We ran HSE06@PBE on orthorhombic Sb$_{2}$Te$_{3}$ (antimony telluride) (space group Pnma, no. 62) (uniaxial strain ε = -1.2% along [001]) and found that its calculated band gap is 0.62 eV. When unstrained Sb2Te3 (tetradymite, R-3m) is measured, the band gap is 0.3 eV (298 K).